Relaxed structures from a DFT study of a Si dangling bond (backed by three Si) near the interface of HfSiO4 on Si(001)

They can include metastable forms and reference structures, such as a clean host or a free molecule. Learned potentials proposed many of the starting structures, and made any amorphous part.

A reaction's end (ClH5Hf19O88Si123), relaxed in r2SCAN:
236
Lattice="10.8885 0 0 0 10.8885 0 -1.2979 0.0441 32.6726" pbc="T T T"
O 9.237 1.454 0.138
O 1.191 3.96 0.06
O 3.584 6.834 0.059
Si 0.241 5.25 0.446
Si 4.819 5.794 0.428
Si 5.621 10.271 0.441
Si 8.095 2.525 0.625
Si 7.425 8.678 0.616
Si 10.342 0.372 0.68
Si 2.269 2.91 0.741
Si 2.547 7.945 0.722
Si 9.313 4.213 1.718
Si 6.467 1.268 1.756
Si 6.439 6.903 1.783
Si 3.832 9.559 1.843
Si 3.832 4.179 1.895
Si 9.179 9.598 1.873
Si 1.029 1.441 2.036
Si 1.091 6.753 2.052
Si 5.177 2.716 3.14
Si 7.874 5.52 3.076
Si 2.453 0.026 3.219
Si 10.546 8.202 3.211
Si 7.842 0.056 3.267
Si 10.564 2.878 3.275
Si 5.112 8.183 3.268
Si 2.491 5.457 3.375
Si 6.544 4.122 4.485
Si 3.788 1.419 4.564
Si 9.205 1.461 4.586
Si 9.172 6.852 4.553
Si 1.062 9.559 4.558
Si 6.482 9.568 4.607
Si 1.061 4.135 4.672
Si 3.803 6.865 4.681
Si 5.127 0.06 5.946
Si 10.592 0.07 5.901
Si 7.857 2.805 5.939
Si 5.195 5.468 5.925
Si 10.556 5.524 5.946
Si 7.843 8.205 5.95
Si 2.423 2.745 5.968
Si 2.403 8.232 5.972
Si 1.048 1.396 7.321
Si 6.493 1.434 7.286
Si 3.796 4.139 7.28
Si 9.215 4.153 7.318
Si 6.503 6.841 7.329
Si 1.028 6.876 7.305
Si 3.765 9.599 7.326
Si 9.225 9.595 7.263
Si 7.857 0.059 8.625
Si 5.145 2.797 8.645
Si 2.413 5.505 8.625
Si -0.32 8.247 8.646
Si 2.405 0.057 8.696
Si -0.313 2.779 8.67
Si 7.864 5.5 8.697
Si 5.125 8.219 8.674
Si 9.185 1.414 10.014
Si 3.789 1.456 10
Si 6.484 4.138 10.044
Si 1.07 4.155 10.009
Si 3.739 6.858 10.023
Si 9.219 6.897 10.019
Si 1.031 9.573 10.036
Si 6.51 9.596 10.015
Si 5.151 0.105 11.345
Si -0.3 5.533 11.348
Si -0.346 0.05 11.363
Si 2.456 2.819 11.37
Si 7.82 2.751 11.404
Si 5.111 5.513 11.382
Si 2.382 8.211 11.405
Si 7.859 8.235 11.398
Si 1.063 1.425 12.628
Si 9.21 4.166 12.66
Si 6.463 6.878 12.735
Si 3.783 9.637 12.661
Si 6.45 1.412 12.824
Si 3.801 4.161 12.799
Si 1.015 6.853 12.792
Si 9.201 9.602 12.782
Si -0.265 2.809 13.932
Si 2.398 0.079 13.998
Si 7.805 5.448 14.042
Si 2.418 5.514 14.142
Si 5.139 8.344 14.051
Si 7.817 0.034 14.174
Si 5.115 2.794 14.235
Si -0.363 8.216 14.159
Si 9.262 1.504 15.288
Si 1.045 4.084 15.411
Si 9.042 6.868 15.431
Si 3.774 6.997 15.393
Si 1.099 9.612 15.409
Si 3.63 1.415 15.496
Si 6.552 4.125 15.595
Si 6.48 9.561 15.627
Si 5.53 6.031 16.535
Si -0.183 0.251 16.6
Si -0.518 5.345 16.558
Si 8.328 3.006 16.827
Si 2.696 8.563 16.808
Si 4.865 10.818 16.804
Si 1.992 2.475 16.892
Si 7.289 7.661 16.873
O 9.383 4.212 17.216
O 0.853 1.323 17.369
O 3.832 9.652 17.497
H 9.921 10.397 17.617
O 0.294 6.214 17.658
H 4.833 5.78 17.844
O 5.359 0.812 18.103
O 8.228 2.098 18.152
O 2.094 8.173 18.281
O 2.409 2.953 18.379
O 7.607 7.748 18.472
H 5.931 5.545 18.658
Cl 6.984 4.925 19.149
Hf 0.584 7.138 19.327
O 3.169 0.588 19.622
Si 4.799 0.957 19.61
O 9.909 8.49 19.795
O -0.288 0.373 19.851
Hf 3.208 9.364 19.915
Hf 8.89 1.649 19.981
Hf 1.555 2.035 19.985
O 9.829 5.815 20.027
O -0.04 3.222 20.148
O 4.154 7.671 20.095
O 7.547 0.325 20.295
O 5.098 2.399 20.252
O 4.284 4.995 20.275
Hf 8.2 7.186 20.316
O 1.927 6.212 20.359
O 1.276 9.142 20.352
Si -0.228 9.766 20.532
O 5.227 10.488 20.459
O 8.447 3.518 20.631
Si 9.818 4.332 20.785
Si 3.494 6.329 20.771
Si 4.247 3.566 21.038
O 2.714 3.098 21.125
O 7.596 8.908 21.247
Si 6.647 10.3 21.429
O 7.026 6.216 21.745
O 1.402 0.886 21.894
O 9.373 1.568 22.129
O 3.189 9.716 22.058
O -0.607 9.829 22.096
O -0.786 4.705 22.341
O 3.626 6.545 22.345
O 9.294 7.289 22.325
O 4.922 3.84 22.518
O 6.942 0.51 22.643
O 5.753 9.199 22.609
Si 2.684 0.248 22.726
O 3.853 1.307 22.93
Si 8.043 1.609 23.131
Si 9.702 6.004 23.239
Hf 7.361 7.951 23.179
Hf -0.163 0.332 23.333
O 7.36 3.05 23.386
Hf 6.582 4.992 23.379
Hf 4.165 8.153 23.366
O 5.755 6.936 23.953
O 8.297 5.816 24.072
O 2.115 7.98 24.057
O 1.875 10.862 24.118
Hf 4.578 2.641 24.212
O 0.054 6.214 24.226
O 8.918 0.937 24.367
O 7.893 9.076 24.655
Si 1.374 6.806 24.915
O 5.684 1.267 25.029
O -0.205 9.979 24.989
O 5.629 4.342 25.187
O 2.465 5.635 25.215
O 4.009 9.206 25.187
O 3.017 3.079 25.341
Hf 1.774 9.415 25.756
Hf 8.876 10.266 25.806
Si 2.539 4.362 26.213
O 1.017 7.655 26.248
Si 5.933 1.072 26.592
Si 4.557 9.259 26.713
O 7.466 0.639 26.918
O -1.041 1.159 26.95
O 1.076 4.265 26.933
O 5.686 8.163 27.092
O 5.072 10.723 27.119
Hf 5.721 4.402 27.233
O 1.231 10.622 27.243
O 5.669 2.472 27.317
O 8.987 9.128 27.421
O 3.597 4.584 27.453
O 3.184 9.083 27.54
O 7.636 4.723 27.741
Si 0.222 0.77 27.824
O 1.138 2.014 28.403
Si 5.812 7.642 28.649
Hf 8.419 1.09 28.675
O 5.188 6.139 28.652
Hf 0.609 4.095 28.781
O 9.579 3.21 28.882
Si 8.479 8.877 28.923
Si 8.66 4.603 28.989
O 7.392 7.664 29.041
O 3.54 0.844 29.07
O -0.909 5.614 29.061
O -0.582 0.298 29.187
O 5.265 3.804 29.535
O 7.849 10.262 29.467
Si 2.315 1.696 29.587
O 1.633 5.719 29.636
O 4.913 8.558 29.611
Hf 3.685 5.042 29.701
Hf 3.356 9.774 29.666
O 7.191 2.071 29.79
O -1.076 8.511 29.836
O 2.415 3.309 29.901
O 1.622 8.777 29.934
O 7.736 4.55 30.332
Si 6.561 3.398 30.425
Hf 0.194 7.025 30.398
O 1.576 0.681 30.623
Hf 0.198 10.11 30.751
O 3.978 5.396 31.59
O 3.849 10.275 31.562
O -0.951 6.121 31.716
H 6.552 8.32 31.919
O 6.105 3.203 31.954
O -1.051 10.812 32.04
O 0.397 8.443 32.063
H 1.679 2.249 32.326

A reaction's end (ClH5Hf19O88Si123), relaxed in r2SCAN:
236
Lattice="10.8885 0 0 0 10.8885 0 -1.2979 0.0441 32.6726" pbc="T T T"
O 9.265 1.445 0.133
O 1.236 3.951 0.051
O 3.618 6.832 0.071
Si 4.847 5.785 0.43
Si 5.646 10.255 0.43
Si 0.27 5.227 0.453
Si 8.12 2.511 0.629
Si 7.457 8.664 0.605
Si 10.366 0.362 0.689
Si 2.309 2.896 0.735
Si 2.567 7.935 0.715
Si 9.353 4.188 1.725
Si 6.504 1.243 1.759
Si 6.482 6.885 1.777
Si 3.865 9.539 1.84
Si 3.872 4.16 1.895
Si 9.211 9.579 1.873
Si 1.069 1.426 2.033
Si 1.13 6.731 2.054
Si 5.222 2.697 3.14
Si 7.921 5.504 3.075
Si 2.498 0.011 3.217
Si 10.589 8.185 3.209
Si 7.883 0.035 3.272
Si 10.611 2.857 3.281
Si 5.156 8.162 3.266
Si 2.537 5.439 3.377
Si 6.6 4.097 4.482
Si 3.841 1.396 4.565
Si 9.259 1.433 4.59
Si 9.226 6.829 4.553
Si 1.116 9.535 4.555
Si 6.532 9.541 4.611
Si 1.115 4.111 4.677
Si 3.86 6.836 4.685
Si 5.182 0.036 5.949
Si 10.653 0.042 5.904
Si 7.916 2.782 5.94
Si 5.261 5.438 5.928
Si 10.614 5.503 5.949
Si 2.482 2.72 5.972
Si 2.463 8.209 5.972
Si 7.902 8.18 5.952
Si 1.116 1.362 7.324
Si 6.56 1.405 7.288
Si 3.87 4.1 7.285
Si 9.28 4.125 7.32
Si 1.096 6.847 7.308
Si 6.576 6.808 7.332
Si 3.83 9.569 7.331
Si 9.294 9.56 7.267
Si 7.929 0.029 8.622
Si 2.496 5.476 8.618
Si 2.475 0.025 8.707
Si -0.241 2.75 8.666
Si 5.217 2.756 8.661
Si 7.94 5.47 8.709
Si -0.246 8.216 8.657
Si 5.201 8.186 8.671
Si 3.872 1.402 10.026
Si 9.263 1.38 10.007
Si 1.165 4.116 9.992
Si 3.823 6.825 10.023
Si 9.309 6.858 10.037
Si 6.592 9.556 10.01
Si 6.557 4.107 10.053
Si 1.111 9.535 10.052
Si -0.171 5.497 11.343
Si -0.268 0.022 11.366
Si 5.234 0.029 11.37
Si 7.903 2.715 11.396
Si 2.539 2.787 11.373
Si 5.186 5.483 11.395
Si 2.479 8.172 11.416
Si 7.939 8.207 11.401
Si 1.157 1.384 12.63
Si 9.336 4.117 12.617
Si 6.546 6.851 12.741
Si 3.884 9.552 12.721
Si 6.536 1.364 12.812
Si 3.872 4.132 12.813
Si 1.152 6.803 12.815
Si 9.286 9.57 12.785
Si -0.168 2.768 13.931
Si 2.498 0.046 14.005
Si 7.952 5.426 13.959
Si -0.238 8.186 14.127
Si 5.19 2.741 14.203
Si 2.54 5.477 14.23
Si 5.222 8.243 14.157
Si 7.9 10.894 14.18
Si 9.37 1.453 15.285
Si 1.104 4.045 15.439
Si 6.707 4.072 15.437
Si 9.171 6.845 15.37
Si 1.214 9.558 15.401
Si 3.705 1.394 15.515
Si 3.935 6.862 15.612
Si 6.561 9.561 15.656
Si -0.097 0.173 16.595
Si -0.469 5.32 16.572
Si 5.871 5.907 16.592
Si 8.392 2.977 16.767
Si 7.455 7.67 16.805
Si 2.03 2.432 16.912
Si 2.777 8.522 16.86
Si 4.918 10.806 16.851
O 9.389 4.215 17.221
O 0.917 1.252 17.38
O 3.889 9.634 17.544
H 10.009 10.308 17.605
H 2.898 5.706 17.749
O 0.292 6.23 17.675
O 5.321 0.85 18.145
O 8.193 2.068 18.079
H 2.965 5.069 18.127
O 2.09 8.206 18.316
O 2.36 2.944 18.413
O 7.703 7.711 18.419
Cl 6.06 5.148 18.517
Hf 0.516 7.215 19.322
O 3.083 0.626 19.631
Si 4.707 1.007 19.63
O 9.855 8.576 19.796
O -0.379 0.464 19.851
Hf 3.155 9.409 19.948
Hf 8.767 1.739 19.956
Hf 1.423 2.052 19.988
O 9.726 5.894 19.964
O -0.187 3.261 20.108
O 4.047 7.704 20.25
O 7.433 0.405 20.298
O 4.977 2.447 20.287
Hf 8.154 7.286 20.314
O 1.21 9.25 20.334
O 4.09 5.018 20.379
O 8.26 3.642 20.463
O 1.775 6.311 20.462
Si -0.295 9.857 20.531
O 5.131 10.533 20.484
Si 9.657 4.401 20.692
Si 3.346 6.36 20.88
Si 4.096 3.578 21.093
O 2.567 3.096 21.166
O 7.525 8.983 21.242
Si 6.562 10.363 21.441
O 6.969 6.225 21.642
O 1.315 0.915 21.908
O 9.279 1.659 22.111
O 3.107 9.763 22.09
O -0.696 9.904 22.091
O 9.931 4.744 22.262
O 9.224 7.356 22.302
O 3.489 6.532 22.458
O 4.814 3.862 22.551
O 5.686 9.245 22.611
O 6.865 0.561 22.658
Si 2.604 0.299 22.75
O 3.775 1.352 22.955
Si 7.964 1.668 23.125
Si 9.612 6.042 23.188
Hf 7.297 8 23.174
Hf -0.243 0.395 23.338
Hf 6.492 5.041 23.316
Hf 4.08 8.197 23.349
O 7.275 3.107 23.365
O 5.694 6.965 23.898
O 8.203 5.891 24.023
O 2.02 8.026 24.055
O 1.793 10.914 24.141
Hf 4.531 2.671 24.244
O -0.011 6.212 24.157
O 8.845 0.998 24.362
O 7.812 9.125 24.65
Si 1.28 6.83 24.888
O 5.642 1.278 25.032
O -0.288 10.024 24.979
O 5.585 4.382 25.18
O 2.376 5.673 25.222
O 3.944 9.211 25.174
O 2.962 3.119 25.356
Hf 1.695 9.429 25.748
Hf 8.803 10.316 25.802
Si 2.481 4.404 26.22
O 0.895 7.678 26.216
Si 5.87 1.088 26.598
Si 4.498 9.256 26.699
O 7.408 0.684 26.939
O 9.798 1.176 26.959
O 1.026 4.285 26.952
O 5.625 8.152 27.068
O 5.034 10.713 27.107
Hf 5.677 4.421 27.217
O 5.567 2.491 27.304
O 1.17 10.621 27.251
O 8.938 9.175 27.414
O 3.552 4.63 27.451
O 3.127 9.087 27.528
O 7.598 4.709 27.735
Si 0.173 0.781 27.829
O 1.103 2.019 28.399
Si 5.778 7.646 28.628
Hf 8.378 1.099 28.691
O 5.169 6.139 28.654
Hf 0.569 4.094 28.797
O 9.539 3.209 28.898
Si 8.445 8.894 28.917
O 3.521 0.852 29.048
Si 8.618 4.603 28.986
O 7.36 7.677 29.01
O -0.951 5.614 29.061
O -0.619 0.313 29.2
O 7.813 10.268 29.485
Si 2.293 1.698 29.57
O 5.221 3.802 29.552
O 4.882 8.567 29.588
Hf 3.656 5.048 29.7
O 1.596 5.717 29.651
Hf 3.33 9.786 29.662
O 7.143 2.08 29.791
O -1.106 8.514 29.824
O 2.386 3.309 29.895
O 1.603 8.772 29.924
O 7.694 4.562 30.329
Si 6.523 3.408 30.434
Hf 0.159 7.02 30.393
O 1.571 0.662 30.599
Hf 0.185 10.099 30.734
O 3.982 5.391 31.584
O 3.854 10.276 31.555
O -0.96 6.103 31.723
H 6.59 8.305 31.911
O 6.107 3.202 31.975
O 0.403 8.423 32.058
O -1.033 10.794 32.051
H 1.719 2.234 32.321

A reaction's end (ClH5Hf19O88Si123), relaxed in r2SCAN:
236
Lattice="10.8885 0 0 0 10.8885 0 -1.2979 0.0441 32.6726" pbc="T T T"
O 9.26 1.45 0.131
O 1.225 3.956 0.05
O 3.61 6.832 0.061
Si 4.842 5.788 0.431
Si 5.643 10.262 0.432
Si 0.263 5.235 0.451
Si 8.116 2.516 0.628
Si 7.452 8.67 0.608
Si 10.363 0.367 0.682
Si 2.299 2.903 0.735
Si 2.566 7.937 0.719
Si 9.342 4.199 1.722
Si 6.495 1.254 1.756
Si 6.471 6.894 1.778
Si 3.858 9.549 1.838
Si 3.861 4.168 1.894
Si 9.206 9.588 1.871
Si 1.059 1.433 2.031
Si 1.12 6.74 2.052
Si 5.21 2.707 3.139
Si 7.909 5.513 3.074
Si 2.487 0.019 3.215
Si 10.578 8.194 3.208
Si 7.873 0.045 3.267
Si 10.599 2.867 3.276
Si 5.145 8.174 3.265
Si 2.525 5.448 3.376
Si 6.584 4.111 4.482
Si 3.825 1.408 4.563
Si 9.242 1.447 4.586
Si 9.211 6.841 4.551
Si 1.101 9.547 4.553
Si 6.518 9.556 4.608
Si 1.098 4.123 4.673
Si 3.843 6.851 4.682
Si 5.166 0.05 5.946
Si 10.634 0.056 5.898
Si 7.899 2.796 5.938
Si 5.241 5.456 5.925
Si 10.597 5.515 5.946
Si 7.885 8.195 5.948
Si 2.464 2.733 5.968
Si 2.445 8.222 5.97
Si 1.093 1.379 7.319
Si 6.538 1.423 7.285
Si 3.845 4.121 7.278
Si 9.26 4.141 7.318
Si 6.553 6.829 7.329
Si 1.075 6.862 7.305
Si 3.809 9.586 7.327
Si 9.272 9.58 7.263
Si 7.907 0.049 8.621
Si 2.471 5.493 8.618
Si -0.27 8.233 8.649
Si 2.45 0.043 8.699
Si -0.264 2.764 8.665
Si 5.191 2.78 8.651
Si 7.914 5.489 8.701
Si 5.178 8.208 8.672
Si 3.839 1.433 10.01
Si 9.236 1.401 10.011
Si 1.137 4.133 9.992
Si 6.529 4.129 10.045
Si 3.8 6.843 10.022
Si 9.278 6.881 10.027
Si 1.085 9.553 10.043
Si 6.562 9.588 10.012
Si -0.213 5.511 11.332
Si -0.294 0.037 11.361
Si 5.201 0.08 11.36
Si 7.866 2.74 11.394
Si 2.515 2.807 11.374
Si 5.164 5.501 11.396
Si 2.454 8.194 11.406
Si 7.907 8.227 11.393
Si 1.128 1.402 12.624
Si 9.284 4.148 12.62
Si 6.52 6.875 12.743
Si 3.856 9.595 12.694
Si 6.488 1.415 12.822
Si 3.857 4.145 12.818
Si 1.114 6.815 12.788
Si 9.25 9.59 12.776
Si -0.218 2.783 13.906
Si 2.47 0.063 14.002
Si 7.915 5.458 13.99
Si -0.276 8.186 14.102
Si 5.194 8.297 14.121
Si 7.85 0.033 14.156
Si 2.502 5.494 14.199
Si 5.17 2.793 14.263
Si 9.306 1.48 15.261
Si 1.066 4.054 15.397
Si 9.153 6.87 15.39
Si 1.164 9.555 15.361
Si 3.655 1.405 15.536
Si 6.672 4.176 15.538
Si 3.89 6.918 15.533
Si 6.544 9.581 15.648
Si -0.184 0.141 16.53
Si -0.479 5.323 16.56
Si 5.77 6.061 16.63
Si 8.371 3.003 16.782
Si 7.438 7.692 16.828
Si 2.73 8.533 16.819
Si 4.897 10.797 16.845
Si 1.914 2.418 16.887
O 9.392 4.223 17.24
O 0.851 1.191 17.288
O 3.846 9.634 17.526
H 9.922 10.287 17.554
Cl 4.676 3.516 17.676
O 0.324 6.195 17.671
O 8.2 2.081 18.094
H 5.526 5.957 18.09
O 5.387 0.726 18.183
O 2.061 8.213 18.287
O 2.065 2.973 18.407
O 7.694 7.62 18.46
H 4.407 4.335 18.67
Hf 0.561 7.164 19.311
O 3.119 0.641 19.625
Si 4.758 0.965 19.649
O 9.902 8.557 19.793
O -0.344 0.448 19.854
Hf 3.179 9.402 19.896
Hf 8.784 1.73 19.961
Hf 1.42 2.062 20.044
O 9.773 5.875 20.01
O 4.121 7.696 20.093
O -0.202 3.231 20.202
O 7.449 0.396 20.315
O 4.279 4.974 20.259
O 1.915 6.222 20.32
Hf 8.215 7.299 20.347
O 5.053 2.377 20.366
O 1.256 9.22 20.352
O 8.249 3.638 20.465
Si -0.248 9.838 20.527
O 5.153 10.495 20.512
Si 9.644 4.386 20.738
Si 3.478 6.342 20.743
O 2.635 3.145 21.136
Si 4.179 3.558 21.098
O 7.571 8.983 21.277
Si 6.586 10.347 21.46
O 7.018 6.216 21.653
O 1.354 0.913 21.936
O 9.293 1.639 22.117
O 3.144 9.74 22.079
O -0.651 9.89 22.087
O 9.898 4.724 22.31
O 3.6 6.53 22.32
O 9.264 7.356 22.349
O 4.842 3.886 22.558
O 5.71 9.216 22.623
O 6.883 0.54 22.679
Si 2.645 0.269 22.755
O 3.803 1.342 22.96
Si 7.987 1.647 23.137
Si 9.627 6.035 23.23
Hf 7.322 7.988 23.202
Hf -0.212 0.372 23.344
Hf 6.528 5.031 23.337
Hf 4.105 8.164 23.335
O 7.29 3.086 23.379
O 5.71 6.94 23.908
O 2.061 7.969 24.032
O 8.217 5.904 24.067
O 1.831 10.872 24.142
Hf 4.567 2.657 24.248
O 0.017 6.173 24.183
O 8.875 0.982 24.371
O 7.817 9.122 24.673
Si 1.32 6.794 24.889
O 5.668 1.262 25.038
O -0.262 9.996 24.976
O 5.612 4.366 25.188
O 2.419 5.634 25.206
O 3.966 9.185 25.17
O 2.999 3.086 25.366
Hf 1.732 9.404 25.748
Hf 8.835 10.304 25.813
Si 2.513 4.376 26.222
O 0.947 7.647 26.214
Si 5.896 1.071 26.605
Si 4.523 9.238 26.695
O 7.435 0.671 26.945
O 1.054 4.271 26.946
O -1.064 1.164 26.956
O 5.65 8.135 27.068
O 5.058 10.694 27.106
Hf 5.701 4.405 27.231
O 1.197 10.612 27.231
O 5.592 2.474 27.31
O 8.967 9.157 27.418
O 3.576 4.614 27.454
O 3.149 9.072 27.522
O 7.622 4.696 27.739
Si 0.203 0.767 27.823
O 1.128 2.008 28.396
Si 5.8 7.636 28.63
Hf 8.407 1.092 28.695
O 5.19 6.129 28.658
Hf 0.594 4.087 28.793
O 9.565 3.197 28.9
Si 8.469 8.883 28.921
O 3.536 0.841 29.049
Si 8.644 4.592 28.991
O 7.382 7.668 29.014
O -0.926 5.603 29.061
O -0.59 0.296 29.191
O 5.244 3.797 29.544
O 7.84 10.26 29.484
Si 2.312 1.69 29.573
O 1.618 5.71 29.646
O 4.903 8.559 29.586
Hf 3.674 5.041 29.704
Hf 3.351 9.776 29.663
O 7.166 2.071 29.79
O -1.084 8.505 29.827
O 2.407 3.302 29.894
O 1.621 8.77 29.927
O 7.717 4.551 30.332
Si 6.543 3.399 30.433
Hf 0.181 7.017 30.399
O 1.584 0.664 30.608
Hf 0.201 10.099 30.744
O 3.988 5.39 31.587
O 3.863 10.271 31.553
O -0.953 6.109 31.719
H 6.58 8.313 31.911
O 6.109 3.2 31.967
O -1.034 10.804 32.041
O 0.407 8.428 32.059
H 1.709 2.243 32.319

A reaction's end (ClH5Hf19O88Si123), relaxed in r2SCAN:
236
Lattice="10.8885 0 0 0 10.8885 0 -1.2979 0.0441 32.6726" pbc="T T T"
O 1.211 3.961 0.044
O 9.248 1.45 0.129
O 3.599 6.834 0.062
Si 0.251 5.241 0.446
Si 4.832 5.793 0.432
Si 5.635 10.266 0.43
Si 8.104 2.517 0.626
Si 7.44 8.672 0.603
Si 10.353 0.369 0.678
Si 2.286 2.908 0.729
Si 2.557 7.942 0.718
Si 9.33 4.203 1.715
Si 6.483 1.256 1.754
Si 6.46 6.899 1.776
Si 3.848 9.554 1.834
Si 3.848 4.171 1.89
Si 9.194 9.59 1.865
Si 1.047 1.438 2.026
Si 1.107 6.743 2.048
Si 5.195 2.707 3.133
Si 7.895 5.514 3.068
Si 2.474 0.022 3.208
Si 10.564 8.195 3.203
Si 7.86 0.045 3.262
Si 10.585 2.871 3.269
Si 5.132 8.178 3.259
Si 2.51 5.449 3.37
Si 6.569 4.112 4.472
Si 9.195 6.842 4.546
Si 1.086 9.55 4.544
Si 3.81 1.41 4.557
Si 9.229 1.45 4.577
Si 6.504 9.557 4.603
Si 1.083 4.125 4.667
Si 3.828 6.855 4.67
Si 5.15 0.051 5.939
Si 10.619 0.059 5.888
Si 7.883 2.796 5.927
Si 5.224 5.457 5.909
Si 10.58 5.515 5.939
Si 7.868 8.194 5.943
Si 2.448 2.735 5.96
Si 2.43 8.224 5.959
Si 1.076 1.38 7.309
Si 6.523 1.424 7.274
Si 3.83 4.128 7.264
Si 9.243 4.139 7.309
Si 6.531 6.824 7.319
Si 1.06 6.865 7.293
Si 3.791 9.586 7.317
Si 9.256 9.582 7.25
Si 7.891 0.048 8.609
Si 5.177 2.787 8.632
Si 2.451 5.494 8.606
Si -0.285 8.237 8.634
Si 2.432 0.043 8.688
Si -0.283 2.763 8.656
Si 7.893 5.484 8.689
Si 5.154 8.202 8.661
Si 3.823 1.443 9.983
Si 9.22 1.396 10.004
Si 1.117 4.134 9.98
Si 6.515 4.12 10.039
Si 3.77 6.845 10.015
Si 9.259 6.881 10
Si 1.063 9.558 10.034
Si 6.547 9.578 9.99
Si 5.186 0.083 11.315
Si -0.243 5.515 11.31
Si -0.314 0.035 11.362
Si 7.853 2.727 11.394
Si 2.493 2.802 11.356
Si 5.141 5.499 11.374
Si 2.417 8.197 11.403
Si 7.901 8.225 11.373
Si 1.106 1.407 12.623
Si 9.276 4.145 12.61
Si 3.824 9.631 12.648
Si 6.506 6.873 12.705
Si 6.48 1.371 12.804
Si 3.829 4.145 12.79
Si 1.052 6.825 12.782
Si 9.233 9.581 12.78
Si -0.222 2.796 13.916
Si 2.444 0.065 14
Si 7.888 5.444 13.964
Si 5.193 8.347 14.03
Si 2.455 5.501 14.148
Si -0.33 8.185 14.147
Si 5.147 2.755 14.197
Si 7.839 10.888 14.18
Si 9.31 1.468 15.259
Si 1.067 4.072 15.414
Si 6.665 4.076 15.45
Si 9.064 6.845 15.424
Si 3.857 6.984 15.362
Si 1.157 9.557 15.388
Si 3.665 1.411 15.507
Si 6.506 9.527 15.664
Si 5.583 5.878 16.427
Si -0.151 0.187 16.556
Si -0.507 5.324 16.565
Si 8.367 2.976 16.783
Si 2.755 8.524 16.817
Si 4.887 10.816 16.831
Si 1.988 2.449 16.892
Si 7.279 7.566 16.89
O 9.374 4.207 17.23
O 0.872 1.265 17.309
O 3.852 9.648 17.527
H 9.948 10.342 17.579
O 0.295 6.203 17.666
Cl 4.347 4.921 17.789
O 5.337 0.832 18.131
O 8.199 2.074 18.105
O 2.127 8.149 18.286
O 2.308 2.928 18.404
O 7.584 7.616 18.495
H 6.849 5.353 18.926
H 7.21 4.816 19.303
Hf 0.592 7.143 19.321
Si 4.767 0.988 19.634
O 3.139 0.621 19.654
O -0.312 0.412 19.84
O 9.908 8.518 19.782
Hf 3.205 9.386 19.913
Hf 8.842 1.686 19.955
Hf 1.505 2.066 20.033
O 9.794 5.845 20.013
O -0.123 3.231 20.169
O 4.134 7.703 20.207
O 7.515 0.35 20.296
O 5.073 2.422 20.293
O 1.27 9.178 20.327
O 1.929 6.202 20.35
Hf 8.212 7.24 20.355
O 8.329 3.583 20.511
O 4.351 5.038 20.472
Si -0.235 9.801 20.513
O 5.199 10.512 20.476
Si 9.716 4.358 20.754
Si 3.472 6.343 20.847
O 2.685 3.138 21.15
Si 4.231 3.571 21.116
O 7.586 8.949 21.268
Si 6.621 10.334 21.445
O 7.041 6.194 21.692
O 1.374 0.916 21.919
O 9.343 1.61 22.107
O 3.159 9.747 22.076
O -0.617 9.859 22.078
O 9.972 4.713 22.322
O 9.28 7.331 22.343
O 3.506 6.567 22.426
O 6.912 0.559 22.645
O 4.902 3.808 22.603
O 5.736 9.231 22.619
Si 2.656 0.274 22.75
O 3.818 1.335 22.968
Si 8.029 1.646 23.122
Si 9.658 6.022 23.237
Hf 7.337 7.974 23.197
Hf -0.191 0.351 23.332
O 7.384 3.1 23.386
Hf 6.559 5.002 23.372
Hf 4.124 8.192 23.357
O 5.723 6.944 23.908
O 8.252 5.884 24.08
O 2.068 8.011 24.078
O 1.839 10.88 24.136
O 0.039 6.192 24.197
Hf 4.542 2.644 24.281
O 8.901 0.965 24.357
O 7.845 9.113 24.665
Si 1.332 6.817 24.914
O 5.672 1.254 25.043
O -0.243 9.995 24.986
O 5.62 4.352 25.204
O 2.43 5.658 25.235
O 3.988 9.216 25.182
O 2.97 3.095 25.386
Hf 1.738 9.417 25.761
Hf 8.848 10.301 25.808
Si 2.504 4.391 26.239
O 0.95 7.663 26.243
Si 5.907 1.071 26.61
Si 4.535 9.248 26.709
O 7.449 0.677 26.938
O -1.056 1.173 26.956
O 1.044 4.294 26.962
O 5.655 8.137 27.077
O 5.076 10.698 27.133
Hf 5.699 4.405 27.247
O 1.211 10.629 27.25
O 5.594 2.473 27.313
O 8.966 9.159 27.419
O 3.573 4.616 27.47
O 3.159 9.08 27.531
Si 0.207 0.782 27.828
O 7.619 4.702 27.75
O 1.128 2.024 28.404
Si 5.801 7.641 28.641
Hf 8.41 1.1 28.692
O 5.188 6.136 28.669
Hf 0.59 4.097 28.807
O 9.562 3.205 28.909
Si 8.467 8.891 28.922
Si 8.64 4.598 29.001
O 7.382 7.675 29.025
O 3.535 0.852 29.055
O -0.931 5.611 29.071
O -0.59 0.309 29.194
O 5.242 3.801 29.544
O 7.839 10.27 29.481
Si 2.311 1.701 29.581
O 4.904 8.566 29.595
Hf 3.671 5.049 29.709
O 1.616 5.721 29.656
Hf 3.349 9.784 29.66
O 7.164 2.076 29.788
O -1.084 8.517 29.828
O 2.406 3.312 29.907
O 1.619 8.779 29.93
O 7.713 4.554 30.342
Si 6.538 3.401 30.433
Hf 0.177 7.027 30.401
O 1.58 0.675 30.614
Hf 0.2 10.108 30.743
O 3.987 5.395 31.593
O 3.858 10.28 31.552
O -0.963 6.121 31.719
H 6.569 8.313 31.907
O 6.096 3.197 31.965
O -1.042 10.807 32.039
O 0.4 8.436 32.06
H 1.696 2.247 32.316
